Calculated properties

Calculations on I6PaTl (#12) with r2SCAN+rVV10 yield a Pa–I nearest-neighbor distance of 2.93 angstrom and a Tl–I nearest-neighbor distance of 3.41 angstrom. With r2SCAN meta-GGA, we obtain for LaSnO (P4/nmm) a La–O nearest-neighbor distance of 2.37 angstrom and a shortest Sn–Sn bond length of 3.12 angstrom. With r2SCAN+rVV10, we obtain for rock-salt yttrium monotelluride (#225) an Y–Te nearest-neighbor distance of 3.07 angstrom. With r2SCAN+rVV10, we obtain for AgBrHgS (#51) a Hg–S nearest-neighbor distance of 2.38 angstrom, an Ag–S nearest-neighbor distance of 2.50 angstrom and an Ag–Br nearest-neighbor distance of 2.72 angstrom.